DFT results

CsNaC2 (space group No. 57); r2SCAN+D3(BJ); calculated widest gap near the Fermi level 3.607 eV; calculated gap between filled and empty levels 3.607 eV
Ba2GaAl4Si3 (space group P-4m2); vdW-DF3-opt2; density of states within about 0.4 eV of the Fermi level 0.373 states/eV per atom